{"compound": "GeHf3O8", "space_group": "Pmmm, #47", "method": "DFT (PBE)", "remark": "doubtful", "mean distance to the nearest neighbour [Å]": 2.037, "lattice constant b [Å]": 6.761, "lattice constant c [Å]": 6.834, "mean distance from the Hf site to its 6 nearest neighbours [Å]": 2.090}
{"compound": "MnTe", "space_group": "P6_3/mmc, #194", "system": "+3.6% biaxial strain in the (0001) plane, other dimensions held", "method": "DFT (PBEsol)", "mean distance to the nearest neighbour [Å]": 2.862, "shortest distance from Te to its first shell of neighbours [Å]": 2.849, "longest distance from Te to its first shell of neighbours [Å]": 2.903}